First-principles data

an O vacancy with added H near the interface of amorphous Al2O3 on amorphous In3GaZn2O8, 2.6 Å into the amorphous In3GaZn2O8 from interface 1 by HISS (remark: one site in one model; the glass itself may hold the carrier; the passivant doesn't stay bonded at the defect; includes a wider rearrangement of the stack; its depth differs with its charge; the same calculation in HSE06 missed its lab check) => E_t − E_v (+3/+1), a-In3GaZn2O8 2.97 eV
V_In near the a-HfO2/a-In3GaZn2O8 interface, 3.2 Å into the a-In3GaZn2O8 from interface 1 by r2SCAN meta-GGA (remark: one site in one model; the glass itself may hold the carrier; includes a wider rearrangement of the stack; the same calculation in HSE06 missed its lab check) => E_t − E_v (+1/0), a-In3GaZn2O8 0.21 eV, E_t − E_v (0/-1), a-In3GaZn2O8 0.21 eV